According to r²SCAN, Ti2Ni4Zn3 (space group C2/m) has a Ti 3d partial density of states at the Fermi level per eV per Ti atom of 0.71, a Ni 3d partial density of states at the Fermi level per eV per Ni atom of 0.37 and a Zn 3d partial density of states at the Fermi level per eV per Zn atom of 0.007.